At the vdW-DF2 level, Ta(NMe2)5 adsorbed on Mo(110), with half a layer of O in threefold hollows (2×1) (associative (non-dissociative) adsorption at 0.89 nm⁻²) (remark: not checked against measurements; at best metastable, as a reacted form is lower in r2SCAN+rVV10) shows an electronic adsorption energy ΔE_ads, exothermic negative of -1.06 eV.
According to rev-vdW-DF2//r2SCAN+rVV10, SiH₂I₂ on the α-cristobalite SiO₂(101) facet with 4.9 Si–CH₃ moieties per nm² (associative (non-dissociative) adsorption at 0.61 nm⁻²) (remark: not checked against measurements) has an electronic adsorption energy ΔE_ads, exothermic negative of -0.35 eV.
At the r2SCAN+rVV10 level, CoCp2 adsorbed on amorphous HfO2 with 6.7 OH per nm² (associative (non-dissociative) adsorption at 0.84 nm⁻²) (remark: not checked against measurements; one small patch, and a learned potential made the glass) shows an electronic adsorption energy ΔE_ads, exothermic negative of -1.03 eV.
According to RPBE-D3//r2SCAN+rVV10, butane adsorbed on hydroxylated α-Al2O3(0001), with 15.3 bridging OH per nm² (associative (non-dissociative) adsorption at 0.73 nm⁻²) (remark: not checked against measurements) has an electronic adsorption energy ΔE_ads, exothermic negative of -0.48 eV.
At the rev-vdW-DF2//r2SCAN+rVV10 level, hexafluorobutadiene adsorbed on bare Si(100), with buckled dimers (p(2×2)) (coverage 0.85 per nm², intact) (remark: the same calculation in r2SCAN+rVV10 missed its lab check) shows an electronic adsorption energy ΔE_ads, exothermic negative of -3.01 eV.
At the RPBE level, CF adsorbed on bare Ru(0001) (coverage 0.99 per nm², intact) (remark: the same calculation in r2SCAN+rVV10 missed its lab check) shows an electronic adsorption energy ΔE_ads, exothermic negative of -4.86 eV.